Simulation summary

wurtzite gallium(III) nitride, pair made of a Ga monovacancy and F in an interstitial position, charge +1, spin 3/2, about C3v symmetry, nucleus: Ga with 4 N at 1.94 to 1.95 Å, 3.46 Å from the atom with the most spin, mean of 3 alike by HSE06 (remark: a state with opposed spins is lower; the ground state is unsure) -> ⁶⁹Ga nuclear quadrupole coupling eQV_zz/h 2.66 MHz, electric field gradient asymmetry parameter 0.17, Voronoi atomic spin population ρ -0.001 electrons, atomic p spin population ρp (PAW sphere) -0.001 electrons
β-Ga2O3 (space group C2/m), C on O's site, charge +1, spin 1/2, on the O site with 3 Ga at a mean 1.87 Å, about Cs symmetry, nucleus: Ga with 5 O at 1.90 to 2.07 Å, 2.99 Å from the atom with the most spin by PBEsol on HSE06 geometries (remark: this charge is never the stable one) -> ⁶⁹Ga nuclear quadrupole coupling eQV_zz/h 22.7 MHz, Voronoi atomic spin population ρ 0.006 electrons
InGaZnO4 (space group P2/m), vacancy of In, Ga and Zn ordered in rows, charge -2, spin 1/2, on the In site with 6 O at a mean 2.19 Å, about Cs symmetry, nucleus: Ga with 5 O at 1.87 to 2.19 Å, 3.7 Å from the atom with the most spin, mean of 2 alike by HSE06 -> ⁶⁹Ga nuclear quadrupole coupling eQV_zz/h 10.5 MHz, electric field gradient asymmetry parameter 0.19, Voronoi atomic spin population ρ -0.001 electrons